Simulation summary

compound & symmetry & method & remark & Pugh's ratio B/G & v$_{l}$ [km/s] & v$_{t}$ [km/s] & average acoustic velocity [km/s] & Debye characteristic temperature [K] & minimum lattice contribution to the thermal conductivity [W/m-K] \\
\hline
MnRu$_{3}$Sc$_{4}$ & I4/mmm & r2SCAN & metallic, and in good metals electrons carry most of the heat & 2.20 & 5.55 & 2.96 & 3.30 & 383 & 0.97 \\
LiMgPtSb & F$\bar{4}$3m & r2SCAN & metallic, and in good metals electrons carry most of the heat & 2.76 & 4.06 & 2.01 & 2.25 & 261 & 0.68 \\
Ba$_{6}$BiSe$_{4}$ & Cmcm & r²SCAN+rVV10 & - & 1.83 & 3.30 & 1.85 & 2.06 & 180 & 0.34 \\
Ga$_{7}$Se$_{10}$ & R32 & r²SCAN+rVV10 & - & 1.37 & 3.41 & 2.08 & 2.29 & 233 & 0.49 \\
Ba2Cu(OH)6 & P21/c & r2SCAN & - & 2.05 & 4.34 & 2.36 & 2.63 & 354 & 1.0 \\
Ni2PdPt3 & P4/mmm & r2SCAN & metallic, and in good metals electrons carry most of the heat & 2.51 & 4.66 & 2.38 & 2.66 & 331 & 0.91 \\
Ca$_{4}$Mn$_{3}$O$_{10}$ & Pbca & r²SCAN+U & - & 1.83 & 8.26 & 4.65 & 5.17 & 695 & 2.0 \\
Al$_{2}$Ir$_{2}$MgMnTi$_{2}$ & P$\bar{4}$m2 & r2SCAN & metallic, and in good metals electrons carry most of the heat & 2.21 & 5.50 & 2.92 & 3.27 & 396 & 1.0 \\
CCuNiSc$_{2}$ & P4/mmm & r2SCAN & metallic, and in good metals electrons carry most of the heat & 2.02 & 6.54 & 3.57 & 3.98 & 483 & 1.3 \\
CaCrAl11 & C2/m & r2SCAN & metallic, and in good metals electrons carry most of the heat & 1.61 & 7.05 & 4.11 & 4.56 & 527 & 1.3 \\
CsPt2Te3 & R-3m & r²SCAN+rVV10 & - & 1.81 & 2.48 & 1.40 & 1.55 & 145 & 0.29 \\
ZnFe4F12 & C2/m & r²SCAN+U & - & 1.75 & 5.57 & 3.17 & 3.52 & 444 & 1.2 \\